Computed values

According to SCAN+rVV10, SrBO3 [P1] has a computed smallest valence-to-conduction band gap at the same k-point of 4.611 eV.